Sc2HfGaC (P4/mmm) | r2SCAN | volume-specific absorption cross-section σ_abs/V of a small sphere in H₂O (400–700 nm) 8.5 μm²/μm³ | volume-specific absorption cross-section σ_abs/V of a small sphere in H₂O (700–1350 nm) 1.8 μm²/μm³
Ti3PdN (Pm-3m) | r2SCAN | volume-specific absorption cross-section σ_abs/V of a small sphere in H₂O (400–700 nm) 14 μm²/μm³ | volume-specific absorption cross-section σ_abs/V of a small sphere in H₂O (700–1350 nm) 4.1 μm²/μm³
Ho5Ni2Sb (I4/mcm) | r2SCAN | volume-specific absorption cross-section σ_abs/V of a small sphere in H₂O (400–700 nm) 20 μm²/μm³ | volume-specific absorption cross-section σ_abs/V of a small sphere in H₂O (700–1350 nm) 5.9 μm²/μm³
BaAg9In2 (R-3m) | r2SCAN | volume-specific absorption cross-section σ_abs/V of a small sphere in H₂O (400–700 nm) 25 μm²/μm³ | volume-specific absorption cross-section σ_abs/V of a small sphere in H₂O (700–1350 nm) 2.9 μm²/μm³
Sr3Pd4Sn2 (C2/m) | r2SCAN | volume-specific absorption cross-section σ_abs/V of a small sphere in H₂O (400–700 nm) 32 μm²/μm³ | volume-specific absorption cross-section σ_abs/V of a small sphere in H₂O (700–1350 nm) 4.9 μm²/μm³
LaPt2GaGe (P4/nmm) | r2SCAN | volume-specific absorption cross-section σ_abs/V of a small sphere in H₂O (400–700 nm) 23 μm²/μm³ | volume-specific absorption cross-section σ_abs/V of a small sphere in H₂O (700–1350 nm) 7.2 μm²/μm³
Mg2Ag2Ga3 (C2/m) | r2SCAN | volume-specific absorption cross-section σ_abs/V of a small sphere in H₂O (400–700 nm) 9.6 μm²/μm³ | volume-specific absorption cross-section σ_abs/V of a small sphere in H₂O (700–1350 nm) 3.3 μm²/μm³
Sc6CSe3S2 (C2/m) | r2SCAN | volume-specific absorption cross-section σ_abs/V of a small sphere in H₂O (400–700 nm) 16 μm²/μm³ | volume-specific absorption cross-section σ_abs/V of a small sphere in H₂O (700–1350 nm) 15 μm²/μm³
LuRh3C (Pm-3m) | r2SCAN | volume-specific absorption cross-section σ_abs/V of a small sphere in H₂O (400–700 nm) 11 μm²/μm³ | volume-specific absorption cross-section σ_abs/V of a small sphere in H₂O (700–1350 nm) 3.8 μm²/μm³
ScZrSi2 (Amm2) | r2SCAN | volume-specific absorption cross-section σ_abs/V of a small sphere in H₂O (400–700 nm) 13 μm²/μm³ | volume-specific absorption cross-section σ_abs/V of a small sphere in H₂O (700–1350 nm) 6.1 μm²/μm³
MgNiPdZn (F-43m) | r2SCAN | volume-specific absorption cross-section σ_abs/V of a small sphere in H₂O (400–700 nm) 24 μm²/μm³ | volume-specific absorption cross-section σ_abs/V of a small sphere in H₂O (700–1350 nm) 5.8 μm²/μm³
Li2MgPb (Fm-3m) | r2SCAN | volume-specific absorption cross-section σ_abs/V of a small sphere in H₂O (400–700 nm) 6.8 μm²/μm³ | volume-specific absorption cross-section σ_abs/V of a small sphere in H₂O (700–1350 nm) 6.1 μm²/μm³
ordered Ta0.5Nb2.5Ir (P-4m2) | r2SCAN | volume-specific absorption cross-section σ_abs/V of a small sphere in H₂O (400–700 nm) 9.3 μm²/μm³ | volume-specific absorption cross-section σ_abs/V of a small sphere in H₂O (700–1350 nm) 3.0 μm²/μm³
Sc5Ga2Ge2 (Cmce) | r2SCAN | volume-specific absorption cross-section σ_abs/V of a small sphere in H₂O (400–700 nm) 19 μm²/μm³ | volume-specific absorption cross-section σ_abs/V of a small sphere in H₂O (700–1350 nm) 6.1 μm²/μm³
Zr6RuPt (I4/mmm) | r2SCAN | volume-specific absorption cross-section σ_abs/V of a small sphere in H₂O (400–700 nm) 14 μm²/μm³ | volume-specific absorption cross-section σ_abs/V of a small sphere in H₂O (700–1350 nm) 4.3 μm²/μm³
PdSc6Se3S2 (C2/m) | r2SCAN | volume-specific absorption cross-section σ_abs/V of a small sphere in H₂O (400–700 nm) 30 μm²/μm³ | volume-specific absorption cross-section σ_abs/V of a small sphere in H₂O (700–1350 nm) 9.5 μm²/μm³
TiNbVMo (F-43m) | r2SCAN | volume-specific absorption cross-section σ_abs/V of a small sphere in H₂O (400–700 nm) 11 μm²/μm³ | volume-specific absorption cross-section σ_abs/V of a small sphere in H₂O (700–1350 nm) 4.2 μm²/μm³
HfZr3Zn2 (P4/mmm) | r2SCAN | volume-specific absorption cross-section σ_abs/V of a small sphere in H₂O (400–700 nm) 16 μm²/μm³ | volume-specific absorption cross-section σ_abs/V of a small sphere in H₂O (700–1350 nm) 4.5 μm²/μm³
LaSbAs2 (Cm) | r2SCAN+rVV10 | volume-specific absorption cross-section σ_abs/V of a small sphere in H₂O (400–700 nm) 10 μm²/μm³ | volume-specific absorption cross-section σ_abs/V of a small sphere in H₂O (700–1350 nm) 2.8 μm²/μm³
TaPd5Cu2 (I4/mmm) | r2SCAN | volume-specific absorption cross-section σ_abs/V of a small sphere in H₂O (400–700 nm) 10 μm²/μm³ | volume-specific absorption cross-section σ_abs/V of a small sphere in H₂O (700–1350 nm) 2.8 μm²/μm³
Cu2ZrGe (Cmcm) | r2SCAN | volume-specific absorption cross-section σ_abs/V of a small sphere in H₂O (400–700 nm) 13 μm²/μm³ | volume-specific absorption cross-section σ_abs/V of a small sphere in H₂O (700–1350 nm) 4.0 μm²/μm³
Ir4ZnB3 (Pmmm) | r2SCAN | volume-specific absorption cross-section σ_abs/V of a small sphere in H₂O (400–700 nm) 13 μm²/μm³ | volume-specific absorption cross-section σ_abs/V of a small sphere in H₂O (700–1350 nm) 8.1 μm²/μm³
SrPt2SnSb (P21/m) | r2SCAN | volume-specific absorption cross-section σ_abs/V of a small sphere in H₂O (400–700 nm) 24 μm²/μm³ | volume-specific absorption cross-section σ_abs/V of a small sphere in H₂O (700–1350 nm) 5.0 μm²/μm³
TaCrIr2 (P4/mmm) | r2SCAN | volume-specific absorption cross-section σ_abs/V of a small sphere in H₂O (400–700 nm) 7.3 μm²/μm³ | volume-specific absorption cross-section σ_abs/V of a small sphere in H₂O (700–1350 nm) 3.8 μm²/μm³
Ho2Ru3Ge5 (Ibam) | r2SCAN | volume-specific absorption cross-section σ_abs/V of a small sphere in H₂O (400–700 nm) 10 μm²/μm³ | volume-specific absorption cross-section σ_abs/V of a small sphere in H₂O (700–1350 nm) 4.9 μm²/μm³
MgPdAs (F-43m) | r2SCAN | volume-specific absorption cross-section σ_abs/V of a small sphere in H₂O (400–700 nm) 28 μm²/μm³ | volume-specific absorption cross-section σ_abs/V of a small sphere in H₂O (700–1350 nm) 7.7 μm²/μm³
Ca2RhSn6 (Amm2) | r2SCAN | volume-specific absorption cross-section σ_abs/V of a small sphere in H₂O (400–700 nm) 21 μm²/μm³ | volume-specific absorption cross-section σ_abs/V of a small sphere in H₂O (700–1350 nm) 5.0 μm²/μm³
PdZnIn (Cmcm) | r2SCAN | volume-specific absorption cross-section σ_abs/V of a small sphere in H₂O (400–700 nm) 17 μm²/μm³ | volume-specific absorption cross-section σ_abs/V of a small sphere in H₂O (700–1350 nm) 5.0 μm²/μm³
Ca2ScAu4Ga3 (P-4m2) | r2SCAN | volume-specific absorption cross-section σ_abs/V of a small sphere in H₂O (400–700 nm) 23 μm²/μm³ | volume-specific absorption cross-section σ_abs/V of a small sphere in H₂O (700–1350 nm) 5.6 μm²/μm³
CaTi2Ir2 (I4/mmm) | r2SCAN | volume-specific absorption cross-section σ_abs/V of a small sphere in H₂O (400–700 nm) 13 μm²/μm³ | volume-specific absorption cross-section σ_abs/V of a small sphere in H₂O (700–1350 nm) 6.9 μm²/μm³
Ta2WMn (Fm-3m) | r2SCAN | volume-specific absorption cross-section σ_abs/V of a small sphere in H₂O (400–700 nm) 8.9 μm²/μm³ | volume-specific absorption cross-section σ_abs/V of a small sphere in H₂O (700–1350 nm) 4.8 μm²/μm³
Pd5PtAu6 (Immm) | r2SCAN | volume-specific absorption cross-section σ_abs/V of a small sphere in H₂O (400–700 nm) 20 μm²/μm³ | volume-specific absorption cross-section σ_abs/V of a small sphere in H₂O (700–1350 nm) 4.8 μm²/μm³